GdHf$_2$N$_3$ [P$\bar{3}$m1], neutral nitrogen-site vacancy
functional: r2SCAN meta-GGA
net magnetic moment of the vacancy supercell relative to the pristine supercell: 0.01 μB

Ga2SiSe [I-42d], neutral Ga vacancy
functional: r2SCAN+rVV10
net magnetic moment of the vacancy supercell relative to the pristine supercell: 0.00 μB